Computed values

Within harmonic transition-state theory on RPBE//rev-vdW-DF2, the reaction Ru(PhEt)(chd)* → Ru(cyclo[CH2CHCHCHCHCH])(PhEt)* + H* on Ru(10-15) precovered with 11.8 H per nm² (1.69 nm² cell, PhEt: ethylbenzene, chd: 1,3-cyclohexadiene) (remark: an adsorbate's ring lies on the surface, and has nearly left its metal; the barrier may be too low, as DFT didn't follow the whole path; may be too fast, as any rise to the separated fragments isn't counted) is found to have a 200 °C forward rate constant, log10(k/s⁻¹) of 7.6, a 300 °C forward rate constant, log10(k/s⁻¹) of 8.4 and a 400 °C forward rate constant, log10(k/s⁻¹) of 9.1.
the elementary step NH3(ad) → NH2(ad) + H(ad) on acac-modified Rh(211) (ligand density 1.7 nm⁻²) (1.78 nm² cell, acac: acetylacetonate) was studied in harmonic transition-state theory on optB88-vdW//rev-vdW-DF2 (remark: the same calculation in rev-vdW-DF2 missed its lab check on clean surfaces' barriers), where its 200 °C forward rate constant, log10(k/s⁻¹) equals 2.3, its 300 °C forward rate constant, log10(k/s⁻¹) equals 4.2, its 400 °C forward rate constant, log10(k/s⁻¹) equals 5.5 and its log10(k_rev/s⁻¹) at 300 °C, per site at unit coverages equals 2.2.